Computed values

According to r2SCAN+rVV10, bis(ethylcyclopentadienyl)ruthenium adsorbed on amorphous WO3 with 4.1 OH per nm² (a model of tungsten's native oxide) (1.46 nm² cell) (remark: not checked against measurements; one patch of a glass that a learned potential made) has a ΔE_ads for the molecularly adsorbed state (negative = stable) of -1.16 eV.
At the r2SCAN+rVV10//rev-vdW-DF2 level, dissociation of adsorbed cyclo[C(CH2)CHCHCHCH] into cyclo[C(CH2)CCHCHCH]* and H* on Pt(111) (remark: not checked against measurements) shows a Δ_rE for separately adsorbed species of 0.72 eV.
According to RPBE-D3//r2SCAN+rVV10, CF3COOH adsorbed on β-Si3N4(0001) with 6.0 F and 6.0 NH per nm² (coverage 0.67 per nm², intact) (remark: not checked against measurements) has an adsorption energy (negative if bound) of -0.48 eV.
According to optB88-vdW//rev-vdW-DF2, CHC adlayer on Si-terminated RhSi(011), MnP structure type, axes chosen so that b < a < c (A = 1.58 nm²) (remark: not checked against measurements; the surface itself rearranges; lies above a mixture of thinner and denser layers in rev-vdW-DF2) has a ΔE_f per adsorbate at 5.1 nm^-2 vs. CH4(g) and H2(g), mean of 3.64 eV and a ΔE_f per adsorbate at 7.6 nm^-2 vs. CH4(g) and H2(g), mean of 3.79 eV.
At the rev-vdW-DF2//r2SCAN+rVV10 level, the reaction Hf(hfac)2* + F* + Hhfac(g) → Hf(hfac)3* + HF(g) at a top Hf atom (originally bonded to 6 F) on amorphous HfF4 (a-HfF4) (cell area 1.39 nm²) (remark: not checked against measurements; a state may be metastable; crowded by its periodic images; includes a rearrangement of the surface; one site of one small amorphous model) shows a reaction energy of the ligand's uptake of 0.84 eV.
According to ωB97M-V//ωB97X-D3(BJ), the dissociative attachment of a free electron to HOCl (gas phase, products OH⁻ and Cl) (remark: not checked against measurements) has a 0 K thermochemical threshold energy of 0.67 eV.
According to transition-state theory on RPBE, a single adatom of Co at a step of type A (square microfacet) on Ni(111) (remark: the same calculation in r2SCAN+rVV10 missed its lab check on barriers) has a terrace hopping rate per path at 25 °C of 6.1e+10 s⁻¹.
At the transition-state theory on optB88-vdW//r2SCAN+rVV10 level, the reaction O-H* + HfCl4 → O-HfCl3* + HCl at a full inhibitor layer of pyridine (bound by pyridine + H* → C5H6N*; 1.4 per nm²) on amorphous TiO2 with 4.1 OH per 100 Å² of surface (surface cell area 1.46 nm², p = 10 Pa) (remark: not checked against measurements; from a constrained structure, not a true saddle; includes a rearrangement of the surface; one patch of a glass that a learned potential made; the reference layer relaxed to a lower form; with estimated vibrations) shows an activation energy for reaction out of the adsorbed state from the Arrhenius equation at 250 °C of 0.42 eV, a log10 of the rate constant from the adsorbed state in s⁻¹ at 250 °C of 9.0 and a log10 of the probability of reaction per gas-surface collision at 250 °C of 0.0.
According to ωB97M-V/C-PCM//B3LYP-D4, Si–Si bond cleavage by water in the Si cluster model Si(OH)F2-SiH3 in the aqueous phase (pure water, 3 explicit water molecules added, via the associative pathway) (remark: this method missed its lab check) has a free energy of the pre-reaction complex with respect to the isolated reactants at 25 °C of 16.2 kJ mol⁻¹, a Gibbs energy change at 25 °C on going from the separated reactants to transition state 1 (Si-O formation accompanied by 2 H transfers) of 68.5 kJ mol⁻¹, a relative Gibbs energy of the intermediate adduct (25 °C, separated reactants taken as zero) of 43.0 kJ mol⁻¹, a Gibbs free energy of TS2 (Si–Si cleavage with 3 H transfers) relative to the separated reactants at 25 °C of 104.7 kJ mol⁻¹ and a relative Gibbs energy of the post-reaction complex (25 °C, separated reactants as zero) of -103.8 kJ mol⁻¹.
At the HSE06 on r2SCAN geometries level, an O atom (bonded to 2 Ga and 2 Zn at 1.91 to 2.13 Å) in amorphous In-Ga-Zn-O (In:Ga:Zn = 2:1:1) (melt-quench model no. 2, without defects) (remark: such values missed their lab check; a learned potential made the glass; the sign means little, as η is near 1) shows a C_Q(¹⁷O) of -2.59 MHz.
According to scalar-relativistic r2SCAN, a free pair of neutral magnesium and platinum atoms (vs. E_cm, classical scattering on the repulsive part of V(r), lowest state found) (remark: not checked against measurements) has a momentum-transport cross section for collisions at 100 eV of 3.81 Å², a momentum-transport cross section for collisions at 300 eV of 2.33 Å², a momentum-transport cross section for collisions at 1000 eV of 1.21 Å² and a momentum-transport cross section for collisions at 3000 eV of 0.608 Å².
According to PW6B95-D3(BJ)//ωB97X-D3(BJ), the gas-phase reaction MoOCl4 + cyclo[OSiH2OSiH2] → MoO(OSiH2OSiH2Cl)Cl3 (second reactant: a molecular model of a siloxane ring of two Si; surface modeled: silica) (remark: not checked against measurements; the new group bends back onto the metal, which a surface may not allow) has an enthalpy change of the reaction at 298 K of -150.4 kJ mol⁻¹.
According to rev-vdW-DF2, AlCl* → Al* + Cl* on Al-terminated RuAl(100) (remark: this method puts whole depositions too far uphill) has a Δ_rE for separately adsorbed species of -0.10 eV.
At the HSE06 on r2SCAN geometries level, an In atom (neighbours O at 2.06, 2.07, 2.13, 2.24 and 2.26 Å; nearest metal Zn at 3.00 Å; 4.82 Å from the defect) at an O vacancy (charge +1; the missing O was bonded to 2 In and 2 Zn; nearest metals In at 2.0 Å, Zn at 2.0 Å, In at 2.5 Å, Zn at 2.7 Å and Zn at 3.1 Å) in amorphous In-Ga-Zn-O (In:Ga:Zn = 5:1:6) (remark: a learned potential made the glass; it may ionize in a larger cell; this form is never the stable one in HSE06) shows a s-like net spin within the atom's PAW radius of 0.006 electrons, a spin-up minus spin-down p occupancy of the atom's PAW sphere of 0.002 electrons and a d-projected spin population within the atomic PAW sphere of 0.000 electrons.
According to rev-vdW-DF2, Sn in place of one Ir atom in the top plane of the Ir(100) surface (remark: the real surface reconstructs, unlike this one) has a height of Sn relative to the top atomic plane of the clean surface of 0.58 Å, a Sn off-centering distance of 0.58 Å, a nearest Sn–Ir separation of 2.84 Å, a QTAIM charge of Sn of 0.70 e and a greatest distance moved by a host atom of 0.05 Å.
At the ωB97M-V//ωB97X-D3(BJ) level, gaseous NbMe5 (name: pentamethylniobium) shows a C(2p) character of the hole left by vertical ionisation of 63 %, a Nb(4d) character of the hole left by vertical ionisation of 24 %, a H(1s) character of the hole left by vertical ionisation of 6 %, a C(2s) character of the hole left by vertical ionisation of 4 % and a r_rms (ionized orbital, vertical ionization) of 2.0 Å.
At the PBE0-D3(BJ)//ωB97X-D3(BJ) level, H⁻ formation from gaseous RuH(PF3)4 by electron-induced ion-pair dissociation, leaving Ru(PF3)4⁺ (remark: not checked against measurements) shows a 0 K thermochemical threshold energy of 9.58 eV.
According to r2SCAN+rVV10, HfO2 (polar orthorhombic Pca2₁) doped with Sc on 6.25% of the cation sublattice and charge-balanced by vacancies on 1.56% of O sites (single-domain (111) epitaxial film at -1% in-plane biaxial strain, single Hf30Sc2O63 SQS, 1 ∥ long axis, 3 ∥ polarization defined relative to the fluorite phase) (remark: not checked against measurements) has an elastic modulus C11 of 422 GPa, an elastic modulus C22 of 413 GPa, an elastic modulus C33 of 411 GPa, an elastic modulus C23 of 140 GPa, an elastic modulus C13 of 132 GPa and an elastic modulus C12 of 171 GPa.
According to r2SCAN+rVV10, 2L WSSe (SWSe–SeWS, AbA BcB stacking) (stacking listed bottom to top, anions in uppercase, symmetric dual-gate doping, electronic temperature 300 K, fixed atomic positions) (remark: not checked against measurements; rough if the carriers fill a light pocket) has an E_F − E_VBM at a hole doping of 3×10¹³ cm⁻² of -53 meV, an E_F − E_VBM at a hole doping of 1×10¹³ cm⁻² of -1 meV, an E_F − E_VBM at a hole doping of 0.3×10¹³ cm⁻² of 37 meV, a μ − E_CBM at an areal electron density of 0.3×10¹³ cm⁻² of -74 meV, a μ − E_CBM at an areal electron density of 1×10¹³ cm⁻² of -41 meV and a μ − E_CBM at an areal electron density of 3×10¹³ cm⁻² of -7 meV.
At the GGA-PBEsol level, layer-ordered wurtzite GaN with Sc on 33.3% of cation sites, all in every second (0001) cation layer (Ga32Sc16N48 cell at zero stress, uniform ferroelectric switching through the h-BN-like structure) (remark: the same calculation in r2SCAN+rVV10 missed its lab check; real films switch at far lower fields) shows an E_c (intrinsic, max. path slope, forward) of 22.2 MV/cm and an intrinsic switching field from the maximum slope of the energy path, backward of 22.2 MV/cm.
According to HSE06 + Boltzmann transport with a constant relaxation time, tetragonal scandium nickel arsenide (ScNi4As2) (space group P42/mnm) (at the r2SCAN equilibrium geometry) (remark: the same calculation in r2SCAN missed its lab check on Hall coefficients for a constant mean free path; the mean Hall coefficient's sign depends on the scattering that is assumed; so anisotropic that a polycrystal's value can lie far from the mean) has a normal Hall coefficient at 295 K (low field along a, negative for n-type conduction) of 0.327 ×10⁻¹⁰ m³/C, an initial slope dρ_H/dB of the ordinary Hall resistivity at 295 K for B ∥ c (negative if electron-like) of 3.84 ×10⁻¹⁰ m³/C and a directionally averaged low-field Hall coefficient R_0 at T = 295 K of 1.50 ×10⁻¹⁰ m³/C.
According to RPBE on r2SCAN geometries, Cu at an W site in a-WSi2 (averaged over sites) (remark: not checked against measurements; a learned potential made the glass; sites were chosen for an easy hop of the host's atom) has an E_m (hop into adjacent W vacancy) of 0.66 eV.
According to HSE06-D3//r2SCAN+rVV10, benzaldehyde adsorbed on 4H-SiC(0001), with one OH on each top Si atom (coverage 1.02 per nm², intact) (remark: not checked against measurements; an idealized termination) has an adsorption energy (negative if bound) of -0.60 eV.
According to HSE06-D3(BJ)//r2SCAN+rVV10, the reaction O-[C4H12NSi]* + Ta(NMe2)5 → O-Ta(NMe2)4* + [C4H12NSi]NMe2 (Ta(NMe2)5 = pentakis(dimethylamido)tantalum) at a full inhibitor layer of bis(dimethylamino)dimethylsilane (bound by SiMe2(NMe2)2 + H* → SiC4H12N* + C2H7N; 0.7 per nm²) on SiOCH model surface of methylated a-SiO2 (2.8 Si-CH3/nm², 1.4 OH/nm²) (supercell area of 1.45 nm²) (remark: not checked against measurements; one patch of a glass that a learned potential made; the slab may have a lower form) has a reaction energy to the adsorbed products, relative to the separated reactants of -0.61 eV and an overall reaction energy, separated reactants to separated products of -0.42 eV.